Simulation summary

formula  case  functional  dipole moment [D]  lowest harmonic vibrational frequency [1/cm]  Os-C bond length (avg.) [angstrom]  Os-Cl bond length (avg.) [angstrom]  mean Os-Os bond length [Å]  mean ligand-bridged Os–Os distance [angstrom]
gaseous Os3(CO)10ClH  from the crystal with space group P-1, 2 formula units per primitive cell  rev-vdW-DF2  0.77  36  1.922  2.473  2.871  2.860